DFT results

| Compound | Case | Functional | Remark | Result |
|---|---|---|---|---|
| amorphous InGaZnO4 (cooled at 270 K/ps) | O atom (bonded to 1 Ga and 2 Zn; 3.28 Å from the defect) at an O vacancy holding one H (charge +1; as H on metal; the missing O was bonded to 1 In and 3 Zn; nearest metals Zn at 1.9 Å, Zn at 1.9 Å, Zn at 2.3 Å, In at 2.4 Å and Ga at 3.6 Å) | DFT (r2SCAN) | such values missed their lab check; a learned potential made the glass | ¹⁷O quadrupolar coupling constant C_Q 3.75 MHz; quadrupole asymmetry parameter η 0.25 |
| amorphous In-Ga-Zn oxide (In:Ga:Zn = 4:1:1) | O atom (bonded to 2 In and 2 Zn; 2.63 Å from the defect) at an O vacancy holding two H (charge 0; as two H on metals; the missing O was bonded to 2 In, 1 Ga and 1 Zn; nearest metals Ga at 2.0 Å, In at 2.4 Å, Zn at 2.4 Å, In at 2.5 Å and In at 3.2 Å) | DFT (r2SCAN) | such values missed their lab check; a learned potential made the glass | ¹⁷O quadrupolar coupling constant C_Q 3.02 MHz; quadrupole asymmetry parameter η 0.58 |
| amorphous In-Ga-Zn-O (In:Ga:Zn = 1:1:4) | O atom (bonded to 2 In, 1 Ga and 1 Zn; to 1 In, 2 Ga and 1 Zn without the defect; 1.42 Å from the defect) at an O vacancy (charge +2; the missing O was bonded to 2 In, 1 Ga and 1 Zn; nearest metals In at 1.9 Å, Zn at 2.0 Å, Ga at 2.4 Å, In at 2.6 Å and Zn at 3.2 Å) | HSE06 on r2SCAN geometries | such values missed their lab check; a learned potential made the glass; the sign means little, as η is near 1 | ¹⁷O quadrupolar coupling constant C_Q -2.30 MHz |
| amorphous In-Ga-Zn oxide (In:Ga:Zn = 2:2:1) | O atom (bonded to 1 In, 2 Ga and 1 Zn at 1.87 to 2.24 Å), defect-free, quenched sample 3 | r2SCAN with semicore states | such values missed their lab check; a learned potential made the glass | ¹⁷O quadrupolar coupling constant C_Q 3.46 MHz |
| amorphous In-Ga-Zn-O (In:Ga:Zn = 3:1:2) | O atom (bonded to 2 Ga and 1 Zn; 3.24 Å from the defect) at an O vacancy (charge +2; the missing O was bonded to 2 In and 1 Ga; nearest metals Ga at 2.4 Å, In at 2.6 Å, Ga at 3.2 Å, In at 3.3 Å and Zn at 3.4 Å) | DFT (r2SCAN) | such values missed their lab check; a learned potential made the glass | ¹⁷O quadrupolar coupling constant C_Q 5.76 MHz; quadrupole asymmetry parameter η 0.13 |
| amorphous In-Ga-Zn oxide (In:Ga:Zn = 4:2:3) | O atom (bonded to 2 In, 1 Ga and 1 Zn at 1.83 to 2.33 Å), defect-free, quenched sample 3 | HSE06 on r2SCAN geometries | such values missed their lab check; a learned potential made the glass | ¹⁷O quadrupolar coupling constant C_Q -3.94 MHz |
| amorphous-phase In2O3 | O atom (bonded to 3 In at 2.07 to 2.19 Å), pristine structure from quench run 4 | r2SCAN with semicore states | such values missed their lab check; a learned potential made the glass | ¹⁷O quadrupolar coupling constant C_Q 6.00 MHz |
| amorphous In-Ga-Zn-O (In:Ga:Zn = 1:3:2) | O atom (bonded to 2 In and 1 Ga at 1.82 to 2.15 Å), pristine structure from quench run 7 | HSE06 on r2SCAN geometries | such values missed their lab check; a learned potential made the glass | ¹⁷O quadrupolar coupling constant C_Q 4.95 MHz |
| amorphous Ga-Zn oxide (Ga:Zn = 1:5) | O atom (bonded to 4 Zn; 2.95 Å from the defect) at an O vacancy holding one H (charge -1; as H on metal; the missing O was bonded to 4 Zn; nearest metals Zn at 1.4 Å, Zn at 1.6 Å, Zn at 1.8 Å, Zn at 2.2 Å and Zn at 3.6 Å) | LAK on r2SCAN geometries | such values missed their lab check; a learned potential made the glass; metals trap two of the electrons, and in HSE06 such forms are almost never as stable as charge +1 | ¹⁷O quadrupolar coupling constant C_Q -1.74 MHz |
| amorphous In-Ga-Zn-O (In:Ga:Zn = 5:1:6) | O atom (bonded to 1 In, 1 Ga and 2 Zn; 3.17 Å from the defect) at an O vacancy holding one H (charge +1; as H on metal; the missing O was bonded to 1 In, 1 Ga and 2 Zn; nearest metals Zn at 1.9 Å, In at 2.0 Å, Ga at 2.9 Å, Zn at 3.5 Å and Zn at 3.6 Å) | LAK on r2SCAN geometries | such values missed their lab check; a learned potential made the glass; includes a lasting rearrangement of the glass | ¹⁷O quadrupolar coupling constant C_Q 2.62 MHz |
| amorphous In-Ga-Zn oxide (In:Ga:Zn = 2:1:1) | O atom (bonded to 2 In, 1 Ga and 1 Zn; 2.83 Å from the defect) at interstitial H (charge -1; as H on metal; nearest metals Zn at 1.6 Å, In at 1.8 Å, In at 3.2 Å, In at 3.4 Å and Ga at 3.5 Å) | LAK on r2SCAN geometries | such values missed their lab check; a learned potential made the glass; usually not the lowest form at this charge; includes a lasting rearrangement of the glass; the sign means little, as η is near 1 | ¹⁷O quadrupolar coupling constant C_Q 2.84 MHz |